[transition-state theory on rev-vdW-DF2//r²SCAN+rVV10 (no better than guessing on published processes)] bare Mo(110) versus amorphous SiO2 with 4.1 OH per nm², initial uptake of triethylaluminium after the inhibitor (dimethylamino)trimethylsilane (100 Pa; a layer with a one-molecule gap in each cell wherever it stays), precursor at 10 Pa (remark: this method missed its lab check on sticking probabilities; first steps on ideal surfaces, not a film's selectivity; one patch of a glass that a learned potential made; the slab has a lower form; this approach missed its lab check on selectivity; uptake on Mo(110) may be too high; uptake on SiO2 may be too high): log10 of the relative uptake rate on Mo(110) versus SiO2 at 150 °C = 4.0, log10 of the relative uptake rate on Mo(110) versus SiO2 at 250 °C = 4.5